| formula | theory | remark | Cahill-Pohl minimum thermal conductivity at 300 K [W/(m K)] | Cahill-Pohl minimum thermal conductivity at high temperature [W/(m K)] | longitudinal speed of sound [km/s] | transverse speed of sound [km/s] |
|---|---|---|---|---|---|---|
| amorphous Si<sub>0.289</sub>C<sub>0.578</sub>N<sub>0.133</sub>:H (17 at.% H, ρ = 2.018 g/cm³) | r2SCAN+rVV10 | a learned potential made the glass | 1.5 | 2.0 | 8.55 | 5.04 |